* CsScH₂As₂O₈ (space group P1̄): r²SCAN shifted to the HSE06 gap 589 nm refractive index along an indicatrix axis inclined at 26° to a 1.67, refractive index at 49° from [001] at a wavelength of 589 nm 1.70, refractive index at 589 nm in a direction 40° from the b axis 1.72
* CdIn₄As₄S (space group R3m): r²SCAN+rVV10 shifted to the HSE06 gap n_o(589 nm) 3.58, refractive index along the c axis at 589 nm 3.48
* Na4Fe2(PO4)3 (space group R-3c): r²SCAN+U shifted to the HSE06 gap n_o(589 nm) 1.74, refractive index along the c axis at 589 nm 1.48
* bismuth magnesium titanate (space group R3): r²SCAN shifted to the HSE06 gap + SOC n_o(589 nm) 2.56, refractive index along the c axis at 589 nm 2.42
* KTlSiTe₂S (space group C2/m): r²SCAN+rVV10 shifted to the HSE06 gap principal refractive index at 589 nm (axis nearly normal to the ab plane) 2.88, n (E ∥ b, λ = 589 nm) 2.93, 589 nm refractive index along an indicatrix axis inclined at 6° to a 3.00
* KAgPuCl₆ (space group P3̄1c): r²SCAN+rVV10 shifted to the HSE06 gap n_o(589 nm) 2.04, refractive index along the c axis at 589 nm 1.84
* C11H10AuCl4N (space group P-1): r²SCAN+rVV10 shifted to the HSE06 gap refractive index at 33° from [001] at a wavelength of 589 nm 1.64, refractive index at 589 nm in a direction 42° from the b axis 2.21, 589 nm refractive index along an indicatrix axis inclined at 43° to a 2.34
* KBeAs (space group P6̄m2): r²SCAN shifted to the HSE06 gap n_o(589 nm) 3.05, refractive index along the c axis at 589 nm 2.31
* TlNdMgCl₆ (space group P3̄1c): r²SCAN+rVV10 shifted to the HSE06 gap n_o(589 nm) 1.81, refractive index along the c axis at 589 nm 1.80
* ZnMoF₅ (space group C2/c): r²SCAN+U shifted to the HSE06 gap refractive index at 9° from [001] at a wavelength of 589 nm 1.58, refractive index n for 589 nm light polarised nearly normal to the b–c plane 1.60, n (E ∥ b, λ = 589 nm) 1.60
* Ba₃TeSe₂ (space group Immm): r²SCAN+rVV10 shifted to the HSE06 gap n (E ∥ a, λ = 589 nm) 2.41, n (E ∥ b, λ = 589 nm) 2.40, refractive index along the c axis at 589 nm 2.41
* clinopyroxene cobalt metagermanate: r²SCAN+U shifted to the HSE06 gap 589 nm refractive index along an indicatrix axis inclined at 26° to a 1.94, n (E ∥ b, λ = 589 nm) 1.95, refractive index at 37° from [001] at a wavelength of 589 nm 1.98